{"compound": "fluorinated (110) surface of rutile SnO2 bearing 9.3 F atoms per nm²", "system": "ligand transfer F* + Hhfac → hfac* + HF, which hands hfac to a top Sn atom (originally bonded to 5 O and 1 F), 1.29 nm² surface cell", "method": "r2SCAN+rVV10", "remark": "sensitive to the slab's thickness", "interatomic O-Sn distance in the activated complex (bond made by the reaction) [Å]": 2.05, "interatomic H-F distance in the activated complex (bond made by the reaction) [Å]": 1.03, "interatomic H-O distance in the activated complex (bond cleaved by the reaction) [Å]": 1.34, "interatomic F-Sn distance in the activated complex (bond cleaved by the reaction) [Å]": 2.64, "ω_imag at the TS, lower bound on its absolute value [cm^-1]": 97}